Simulation summary

## sodium tetrathiotantalate (P-43m, no. 215)
DFT (r2SCAN) results
remark: doubtful
hole mass (harmonic mean over directions): 4.446 m_e

## Ta2NbWMo2 (Cmmm)
optPBE-vdW results
energy of formation: -0.14 eV per atom

## Ir2CaBaGe6 (Amm2, no. 38), at 12 GPa
MACE-MPA-0 (machine-learned potential) results
lowest optical phonon at the zone centre (negative if imaginary): 80.58 cm⁻¹

## Tl2SBr5Cl (I4mm, no. 107)
DFT-PBEsol results
volume: 27.9 Å³ per atom

## inverse spinel iron(II,III) oxide, at 5 GPa
DFT-PBEsol results
remark: doubtful: the run may have ended in a false, metastable or unconverged electronic or spin state
largest spin moment on one atom: 3.114 μB
experimental value: Fe3O4 (Fd-3m) at ambient pressure: ordered moment = 3.82 μB (single crystal, for Fe, 298 K, A (tetrahedral) site, 1.2% Ti, room temperature uncertain)

## MoZr2TaP4 (Pmm2, no. 25)
PET-OMat-S (machine-learned potential) results
remark: without LO-TO splitting
top optical phonon: 379 cm⁻¹

## SrBa5O2Se4 (C2/m, no. 12)
DFT (r2SCAN) results
energy of formation: -2.41 eV per atom

## ZnIr2Y2 (Immm, no. 71)
HSE03 results
calculated band gap: 0.00 eV

## Zn2Au2MgBa (P-3m1, no. 164), at the lattice parameters of BaMgAu2Al2
DFT (r2SCAN) results
remark: doubtful
resistivity from phonons at 300 K (along c): 204.1 μΩ cm

## Mn2CoFe3 (P4/mmm, no. 123)
hybrid DFT (HSE06) results
remark: doubtful: the cell isn't fully relaxed
volume: 13.8 Å³ per atom

## Ca3SrS4 (P4/mmm, no. 123), -0.75% axial strain in the [110] direction
r2SCAN+D3(BJ) results
remark: without LO-TO splitting
top optical phonon: 295 cm⁻¹

## α-GeTe (R3m), at 2 GPa
DFT-PBEsol results
lowest optical phonon at the zone centre (negative if imaginary): 68.15 cm⁻¹
lattice thermal conductivity along the c axis at 300 K: 5.389 W/(m K)
experimental value: GeTe (R3m) at ambient pressure: thermal conductivity = 3 W/(m K) (300 K, lattice part)